With DFT (r2SCAN), we obtain for KCaP₃O₉ [Pnma, #62] an enthalpy of formation of -2.63 eV per atom.

Calculations on Tl₂PbS₃ [Immm, #71] with r²SCAN+rVV10 yield an enthalpy of formation of -0.41 eV per atom.

With r²SCAN+U, we obtain for BaLa₈CoSi₆O₂₆ [P1, #1] an enthalpy of formation of -3.51 eV per atom.

Calculations on LaRh₄Se₈ [R3̄m, #166] with DFT (r2SCAN) yield an enthalpy of formation of -0.78 eV per atom.

With r²SCAN+U, we obtain for Sr₄Fe₄O₁₁ [Pnnm, #58] an enthalpy of formation of -2.30 eV per atom.

Calculations on C₁₃H₁₈N₄O₃S [P1̄, #2] with r²SCAN+rVV10 yield an enthalpy of formation of -0.22 eV per atom.

Calculations on SrMgAu₁₀ [Pmmm, #47] with DFT (r2SCAN) yield an enthalpy of formation of -0.31 eV per atom.

Calculations on Rb₂AuIBr₆ [P2₁/c, #14] with r²SCAN+rVV10 yield an enthalpy of formation of -0.94 eV per atom.

With DFT (r2SCAN), we obtain for LaIrZn₂Al [Imm2, #44] an enthalpy of formation of -0.56 eV per atom.

Calculations on Y2Se2S [C2/m] with r²SCAN+rVV10 yield an enthalpy of formation of -2.20 eV per atom.

Calculations on K2NaCu2Br6 [C2/m] with r²SCAN+U+rVV10 yield an enthalpy of formation of -1.20 eV per atom.

Calculations on LiAgHgCl₄ [Imma, #74] with DFT (r2SCAN) yield an enthalpy of formation of -1.09 eV per atom.

With DFT (r2SCAN), we obtain for CaLa₃Ag₄ [P4/mmm, #123] an enthalpy of formation of -0.27 eV per atom.

With DFT (r2SCAN), we obtain for Sr₅Rh₁₄B₁₀ [Fmmm, #69] an enthalpy of formation of -0.63 eV per atom.

With r²SCAN+rVV10, we obtain for ScTe5 [Cmcm] an enthalpy of formation of -0.54 eV per atom.

Calculations on CuCmS₂ [P2₁/c, #14] with DFT (r2SCAN) yield an enthalpy of formation of -1.53 eV per atom.